According to SevenNet-0 (machine-learned potential), CoNb3S6 [P6322, #182] ((0001)-plane biaxial strain: -3%) has a volume of 16.3 Å^3/atom.